Simulation summary

Q: What does HSE06+rVV10 on r²SCAN+rVV10 geometries give for one Zr atom on free-standing 1H-MoS2 single layer with one column of S (upper and lower) substituted by O (remark: not checked against measurements; assumes that the spin changes freely)?
A: The trans-sheet penetration energy barrier measured from the as-landed position is 1.88 eV.

Q: What does RPBE-D3(0) on r²SCAN+rVV10 geometries give for one H atom on free-standing graphene with a divacancy rebuilt as three pentagons and three heptagons (remark: r2SCAN+rVV10 missed the one such barrier measured; bonds of the sheet break open; partly strain, at r2SCAN+rVV10's lattice constant)?
A: The energy barrier from its landing spot through the sheet to the opposite side is 2.81 eV, the transition-state energy ETS for penetration (isolated-atom reference) is 0.32 eV, the transition-state energy for passing through the sheet, relative to ½ H2 is 2.61 eV and the transmission transition-state energy referenced to the adsorbed atom on the undefected layer is 1.15 eV.

Q: What does HSE06-D3(BJ) on r²SCAN+rVV10 geometries give for one Br atom on free-standing monolayer 1H-MoS2 with two S vacancies, one in each face and as close as they can be (remark: r2SCAN+rVV10 missed the one such barrier measured; bonds of the sheet break open; new bonds form within the sheet; the atom probably desorbs more easily than it passes; partly strain, at r2SCAN+rVV10's lattice constant)?
A: The energy barrier from its landing spot through the sheet to the opposite side is 3.49 eV.

Q: What does r²SCAN+rVV10 give for one Pb atom on free-standing monolayer h-BN with a six-atom hole (one ring) (remark: not checked against measurements; leaving the opening costs more)?
A: The trans-sheet penetration energy barrier measured from the as-landed position is 0.03 eV.